Computed values

Fm-3m PaAs(100) on a Fm-3m BaO(100) substrate, fit 2
functional: r²SCAN+rVV10 with HSE06 band edges
remark: this method failed a lab check: a barrier's change between two metals on one substrate
n-type SBH: -0.101 eV
p-type SBH: 3.33 eV

Mg2ZrIn3 (space group Cmmm)
functional: DFT (r2SCAN)
ρ_calc: 6.17 g/cm^3
formation energy ΔEcp relative to the most competing phases: 7 meV/atom
cohesion energy: 3.01 eV per atom
total density of states (TDOS) at EF: 0.31 per eV per atom

P63/mmc WB2(0001) on an I-42m Cu2CdGeTe4(001) substrate
functional: r²SCAN+rVV10 with HSE06 band edges
remark: this method failed a lab check: a barrier's change between two metals on one substrate
n-type SBH: 0.373 eV
p-type SBH: 0.152 eV

Pnma BaCu2Se2(101)/P-3m1 MgI2(0001)
functional: r²SCAN+rVV10
interfacial work of separation: 0.228 J/m2
d_min (film–substrate): 3.69 Å
interfacial dipole: 0.487 eV

Ca3AsI3 (space group I4132, #214)
functional: r²SCAN+rVV10
calculated minimum direct band gap: 2.28 eV

C2/m Al2O3(100) on a P-4m2 AlInP2(001) [zincblende (100)] substrate
functional: r²SCAN+rVV10 with HSE06 band edges
valence band offset of Al2O3 with respect to AlInP2: -3.36 eV
conduction band offset of Al2O3 with respect to AlInP2: 1.09 eV

R-3m NaInSe2(10-14) on P63/mmc MoSe2(0001)
functional: r²SCAN+rVV10 with HSE06 band edges
valence band offset of NaInSe2 with respect to MoSe2: -0.269 eV
conduction band offset of NaInSe2 with respect to MoSe2: 0.111 eV

Pnma Ru2Si(010)/F-43m AlSb(110)
functional: r²SCAN+rVV10
remark: this method failed a lab check: work of separation
interfacial work of separation: 2.58 J/m2

Pm-3m LaMg(100)/Cm InGa3N4(010) [wurtzite (11-20)]
functional: r²SCAN+rVV10
remark: this method failed a lab check: work of separation
interfacial work of separation: 3.12 J/m2

R-3 La4Ti3O12(0001) on a P63/mmc WSe2(0001) substrate
functional: r²SCAN+rVV10 with HSE06 band edges
valence band offset of La4Ti3O12 with respect to WSe2: -1.56 eV
conduction band offset of La4Ti3O12 with respect to WSe2: 1.52 eV

Pm-3m FeCo(110) on an I-43d Bi4Si3O12(110) substrate
functional: r²SCAN+rVV10 with HSE06 band edges
remark: this method failed a lab check: a barrier's change between two metals on one substrate
n-type SBH: 2.20 eV
p-type SBH: 2.64 eV

Fd-3m LaRh2(111)/P6/mmm TiB2(0001)
functional: r²SCAN+rVV10
interfacial work of separation: 4.66 J/m2
d_min (film–substrate): 2.31 Å
ΔΦ (LaRh2 relative to TiB2): -3.20 eV

I4/mmm Ca2ZnN2(001)/P63mc CdSe(10-10)
functional: r²SCAN+rVV10
interfacial work of separation: 0.844 J/m2
d_min (film–substrate): 2.19 Å
interfacial dipole: -2.63 eV

I4/mmm WSi2(001)/Fm-3m MnO(100)
functional: r²SCAN+rVV10
remark: this method failed a lab check: work of separation
interfacial work of separation: 2.26 J/m2

Fm-3m Au(100)/C2/m Lu2Si2O7(110)
functional: r²SCAN+rVV10
remark: this method failed a lab check: work of separation
interfacial work of separation: 0.745 J/m2

film of InTi on a-SiO2
functional: r²SCAN with HSE06 band edges
remark: a learned potential made the glass; doubtful
p-type SBH: 5.08 eV